r²SCAN gives K2ThAu2Te4 (space group No. 12) (remark: doubtful) a mean electronic relative permittivity of 6.969 and a long-wavelength refractive index (mean over directions) of 2.640.
r²SCAN gives Rb2KAu3Bi2 (space group No. 166) a mean electronic relative permittivity of 9.243 and a long-wavelength refractive index (mean over directions) of 3.040.
GGA-PBEsol predicts that CsZnP (space group No. 187) (remark: doubtful) has a mean electronic relative permittivity of 8.588, a mean lattice thermal conductivity at 300 K of 4.111 W/(m K), a lattice thermal conductivity across the c axis at 300 K of 5.199 W/(m K), a lattice thermal conductivity along the c axis at 300 K of 1.935 W/(m K), a mean lattice thermal conductivity at 300 K with a single isotope of each element of 4.237 W/(m K) and a long-wavelength refractive index (mean over directions) of 2.930.
GGA-PBEsol predicts that Cs2Na2Mg4As3P (space group No. 107) (at p = 2 GPa) (remark: doubtful) has a mean electronic relative permittivity of 7.502 and a long-wavelength refractive index (mean over directions) of 2.739.